| compound | symmetry | case | method | DOS within ~0.2 eV of EF [states/eV per atom] |
|---|---|---|---|---|
| SnMoSe₃Te | Pm, No. 6 | freestanding sheet, 2 layers thick | rev-vdW-DF2 | 0.442 |
| Cu₂Sb₃(101̄1) surface | R3̄c, No. 167 | thickness t = 14.0 Å | DFT-r2SCAN | 0.415 |